Calculated properties

| Formula | Theory | Density of states within about 0.2 eV of the Fermi level [states/eV per atom] | Mean Fermi velocity [10⁵ m/s] |
|---|---|---|---|
| CaF2-type CoSi$_{2}$ | PBE | 0.342 | 7.498 |